At the DFT-HSE06 level, the beta-tin nitride (0001) surface (8.7 Å thick) shows a calculated band gap of 0.86 eV. Experiment gives bulk Sn3N4 (γ, spinel, Fd-3m) a band gap of 1.6 eV (direct, approximate).
According to DFT-r2SCAN, the (100) surface of Zr2Ti2NbN5 (C2/m) (4.5 Å film) has a calculated band gap of 0.00 eV.
According to DFT-HSE06, the ordered PbS0.75Se0.25 (11-20) surface (R-3m, rhombohedral) (10.7 Å thick) has a calculated band gap of 0.71 eV.
According to DFT-PBE, a (110) slab of sinoite (disilicon dinitride oxide) (18.8 Å thick) has a calculated band gap of 3.96 eV.